{"formula": "InGaO₃ II", "case": "-2.25% uniaxial strain along [11-20], other dimensions held", "xc": "r²SCAN", "E(ε) − E(0) [meV per atom]": 5.640, "σ (uniaxial, tension positive) [GPa]": -7.120}
{"formula": "NbIrGa", "sg": "P6̄2m, hexagonal", "xc": "GGA-PBEsol", "V/N [Å³ per atom]": 15.2}